First-principles data

## Sn migration along the Ti-terminated Ir(111)/TiN(111) coincidence interface, lattices matched 16:13 by surface cells, in-plane rotation 13.9°, TiN lattice strained to fit by 0.8% and 0.8%
PBEsol results
remark: the same calculation in r2SCAN missed its lab check; an idealized interface; metastable, as the host can rebuild around the defect
excess energy of the Sn_Ir–V_Ir defect complex over the most favorable Sn state there: 1.03 eV